Within TASK, a near-interfacial H_i defect in the a-SiO₂/single-layer MoS₂ heterostructure (7.7 Å from interface 2 in a-SiO₂, bonded to 1 O for q = +1 and to 1 Si for q = -1) (remark: one site in one model; one charge is only metastable; the same calculation in HSE06 missed its lab check) is found to have an energy separation from the monolayer MoS₂ VBM up to the (+1/0) transition level of 2.26 eV.